{"formula": "cubic MgZrIrCo", "sg": "F4̄3m", "xc": "HSE06", "Poisson's ratio (Hill average)": 0.249, "longitudinal speed of sound in a polycrystal [km/s]": 5.580, "transverse speed of sound in a polycrystal [km/s]": 3.225, "elastic Debye temperature [K]": 428.9}
{"formula": "cubic Mg₃Te₂Cl₂", "sg": "I2₁3", "xc": "PBEsol", "Poisson's ratio (Hill average)": 0.330, "longitudinal speed of sound in a polycrystal [km/s]": 3.706, "transverse speed of sound in a polycrystal [km/s]": 1.867, "elastic Debye temperature [K]": 214.2}
{"formula": "cubic CdNbCu₄", "sg": "F4̄3m", "xc": "PBEsol", "Poisson's ratio (Hill average)": 0.327, "longitudinal speed of sound in a polycrystal [km/s]": 5.110, "transverse speed of sound in a polycrystal [km/s]": 2.592, "elastic Debye temperature [K]": 363.1}
{"formula": "cubic MgSc₃O", "sg": "Pm3̄m", "xc": "LDA", "Poisson's ratio (Hill average)": 0.214, "longitudinal speed of sound in a polycrystal [km/s]": 7.480, "transverse speed of sound in a polycrystal [km/s]": 4.511, "elastic Debye temperature [K]": 579.0}